Computed values

compound  system  theory  remark  potential energy referenced to the undisturbed surface and a distant projectile [eV]
bare W(110)  one impact of a neutral 25 eV Ar atom, incident along the normal, aimed at a point 0.1 Å from the highest W atom, on a line that passes 0.10 Å from W at the top and 1.48 Å from W 2.1 Å below the top, slab at 0 K, at the moment of the greatest force on the projectile  r²SCAN  not checked against measurements; one trajectory, not a mean  21.42